Simulation summary

Compound  Space group  Case  measured  Functional  Remark  Mean electron mass [electron masses]
kappa-Ga$_{2}$O$_{3}$  -  -  Ga2O3 (β, C2/m): electron mass 0.28 m_e (single crystal, approximate)  r²SCAN+SOC  -  0.26
Al$_{2}$MoO$_{6}$  #162  -  -  PBEsol  -  1.64
Tl6SiGeF14  Cmmm  +2.4% biaxial strain in the (100) plane, other dimensions held  -  PBEsol  -  0.49
β-Si3N4  P63/m  -1.5% biaxial strain in the (0001) plane  Si3N4 (amorphous): electron mass 0.5 m_e (film, approximate value)  PBE  -  0.50
Pb3Hg3Sb2WO14  P321  -  -  PBE  doubtful  0.97
ZnInAlO$_{4}$  #74  -4.5% uniaxial strain along [010], other dimensions held  -  r²SCAN  -  0.29
In$_{2}$GaAl$_{2}$P$_{5}$  #8  -3% biaxial strain in the (001) plane  -  PBE  -  0.36
InGa$_{5}$P$_{3}$As$_{3}$  #156  -  -  PBEsol  -  0.03